Calculated properties

Crystal, Symmetry, Case, Theory, Remark, Result
Y4Zn3Ga, R-3m, "Er substituting for Y (next to 1 Ga and 7 Zn), 25% Er", r2SCAN, -, density of electronic states g(E) within roughly 0.4 eV on either side of the Fermi level 0.954 states/eV per atom; spin polarisation of the electronic states near the Fermi level -29.59 %; total magnetization of the cell 3.008 Bohr magnetons; highest spin moment of any atom 2.792 Bohr magnetons
tetragonal Ti4Cu3Al, No. 99, "Hf_Ti center (site 2 of 4), 1 in every 16 substituted", PBEsol, -, density of electronic states g(E) within roughly 0.4 eV on either side of the Fermi level 0.580 states/eV per atom
trigonal WTiC2, No. 157, -, r2SCAN, -, density of electronic states g(E) within roughly 0.4 eV on either side of the Fermi level 0.408 states/eV per atom
tetragonal ScZrS, No. 129, "neutral Sc_Zr center, cell size N_atoms = 24", r2SCAN, -, density of electronic states g(E) within roughly 0.4 eV on either side of the Fermi level 0.696 states/eV per atom
tetragonal HfZr2Ru3, No. 123, "Y_Hf center, 1 in every 4 substituted", PBEsol, -, density of electronic states g(E) within roughly 0.4 eV on either side of the Fermi level 0.312 states/eV per atom
beta′-Mg9Si5, -, "Ni_Mg center (11-fold site), 1 in every 18 substituted", HSE03, -, density of electronic states g(E) within roughly 0.4 eV on either side of the Fermi level 0.196 states/eV per atom
tetragonal Zr5Cu3, No. 123, "neutral O_i center, cell size N_atoms = 32", r2SCAN, -, density of electronic states g(E) within roughly 0.4 eV on either side of the Fermi level 0.802 states/eV per atom
monoclinic Ga3Al5N7As, No. 8, "neutral Li_i center, cell size N_atoms = 32", HSE06, doubtful: the cell may not be fully relaxed, density of electronic states g(E) within roughly 0.4 eV on either side of the Fermi level 0.082 states/eV per atom
tetragonal Ca2PdNi3As4, No. 115, -, PBEsol, -, density of electronic states g(E) within roughly 0.4 eV on either side of the Fermi level 0.543 states/eV per atom
NiAgCu4Al2, R3m, "neutral Al-on-Ag antisite, 32-atom cell", OFR2, -, density of electronic states g(E) within roughly 0.4 eV on either side of the Fermi level 0.314 states/eV per atom
tetragonal MnFe4Pt2Ni3, No. 99, "Cu_Ni center (site 3 of 3), dopant: Cu, 6.67%", PBEsol, -, density of electronic states g(E) within roughly 0.4 eV on either side of the Fermi level 0.902 states/eV per atom; spin polarisation of the electronic states near the Fermi level -31.73 %; total magnetization of the cell 84.56 Bohr magnetons; highest spin moment of any atom 3.263 Bohr magnetons
trigonal Ti2CoNi2Si4, No. 164, -, HSE06, -, density of electronic states g(E) within roughly 0.4 eV on either side of the Fermi level 0.428 states/eV per atom
TiIrAl3, Pm-3m, "neutral Ir vacancy, 30-atom cell", LDA, -, density of electronic states g(E) within roughly 0.4 eV on either side of the Fermi level 0.881 states/eV per atom; total magnetization of the cell 0.001 Bohr magnetons; highest spin moment of any atom 0.001 Bohr magnetons
hexagonal MgPt2Ga, No. 194, -, SCAN, -, density of electronic states g(E) within roughly 0.4 eV on either side of the Fermi level 0.384 states/eV per atom
tetragonal YHfIr2, No. 123, "Ti_Hf center, 1 in every 8 substituted", r2SCAN, -, density of electronic states g(E) within roughly 0.4 eV on either side of the Fermi level 0.598 states/eV per atom
orthorhombic Ba5NbN4F2, No. 38, "C_N center (4-fold site), 1 in every 16 substituted", r2SCAN, -, density of electronic states g(E) within roughly 0.4 eV on either side of the Fermi level 0.183 states/eV per atom
tetragonal CaPb3Cu4As4F4, No. 107, -, r2SCAN+SOC, -, density of electronic states g(E) within roughly 0.4 eV on either side of the Fermi level 0.349 states/eV per atom
hexagonal La2Pt3Sn, No. 194, "neutral V_Pt center (next to 3 Pt), cell size N_atoms = 36", r2SCAN+SOC, -, density of electronic states g(E) within roughly 0.4 eV on either side of the Fermi level 0.615 states/eV per atom
tetragonal Fe2ZnAl, No. 123, -, HSE06, -, density of electronic states g(E) within roughly 0.4 eV on either side of the Fermi level 0.322 states/eV per atom; spin polarisation of the electronic states near the Fermi level -35.11 %; highest spin moment of any atom 3.035 Bohr magnetons
cubic ZnAl5S8, No. 216, "Cl_S center (next to 3 Al and 1 Zn), 1 in every 32 substituted", r2SCAN, doubtful, density of electronic states g(E) within roughly 0.4 eV on either side of the Fermi level 0.155 states/eV per atom
monoclinic TaNb2Mo7W, No. 8, -, HSE06, -, density of electronic states g(E) within roughly 0.4 eV on either side of the Fermi level 0.409 states/eV per atom
tetragonal Ca2Au4Zn3Sn, No. 115, -, PBEsol, -, density of electronic states g(E) within roughly 0.4 eV on either side of the Fermi level 0.391 states/eV per atom
tetragonal CaZnIn5, No. 123, "Hf_Ca center, 1 in every 4 substituted", HISS, -, density of electronic states g(E) within roughly 0.4 eV on either side of the Fermi level 0.319 states/eV per atom
A15 Nb3Ge, Pm-3n, "Sc substituting for Ge, 25% Sc", PBEsol, -, density of electronic states g(E) within roughly 0.4 eV on either side of the Fermi level 0.922 states/eV per atom